Crystal  Theory  Remark  Shortest distance to an W atom at the transition state of the lowest-barrier hop [angstrom]  Adatom height at the transition state of the easiest hop, relative to the clean surface's outermost atom [angstrom]  Bader charge at the saddle point of the lowest-barrier hop [e]  Adatom local spin magnetic moment, magnitude, by Hirshfeld analysis at the saddle of the minimum-barrier hop [μ_B]
isolated Ru adatom on W(110) with 25% Sn in the top layer  r²SCAN+rVV10  the added element's arrangement is assumed  2.21  1.35  -0.42  0.00